First-principles data

At the hybrid DFT (HSE06) level, Ba3 Cr2 Np1 O9 [P-3m1, trigonal] shows a calculated bandgap of 2.73 eV.
According to DFT (r2SCAN), Hf1 Mn12 [C2, monoclinic] has a number of electrons in occupied 5d states per Hf atom of 3.3, a centroid of the occupied Hf 5d PDOS (E_F = 0) of -2.03 eV, a number of electrons in occupied 3d states per Mn atom of 5.6 and a centroid of the occupied Mn 3d PDOS (E_F = 0) of -3.31 eV.
According to DFT (r2SCAN), Ba3 Pt2 Zn4 [C2/m, monoclinic] has an average volume per atom of 26.8 A^3/atom.
According to DFT (r2SCAN), Ag1 Mg3 Pd4 [R-3m, rhombohedral] has a ħω_p (intraband, unscreened) of 6.11 eV, a lowest plasmon energy ħω_pl of 14.30 eV, a plasmonic quality factor −ε_1/ε_2 at 633 nm of 0.65, a solar absorptance at zero transmittance of 29 %, a T_lum (film thickness 10 nm) of 35 % and a spectral width of the indefinite-permittivity range of 0.00 eV.
At the r2SCAN+U+rVV10 level, Br8 Fe2 Li1 [P-1, triclinic] shows a calculated minimum direct band gap of 0.62 eV.
According to DFT (r2SCAN), Cu1 Li2 Sb1 [F-43m, cubic] has a mean atoms-in-molecules (AIM) basin volume for Li of 3.6 Å^3, a mean atoms-in-molecules (AIM) basin volume for Cu of 18.7 Å^3 and a mean atoms-in-molecules (AIM) basin volume for Sb of 36.5 Å^3.
According to r2SCAN+U, CrZrNbO6 [P42nm] has a mean atoms-in-molecules (AIM) basin volume for Cr of 7.9 Å^3, a mean atoms-in-molecules (AIM) basin volume for Zr of 10.0 Å^3, a mean atoms-in-molecules (AIM) basin volume for Nb of 8.9 Å^3 and a mean atoms-in-molecules (AIM) basin volume for O of 12.8 Å^3.
At the DFT (r2SCAN) level, Lu1 Pt1 Sn1 [P-62m, hexagonal] shows an average volume per atom of 20.8 A^3/atom.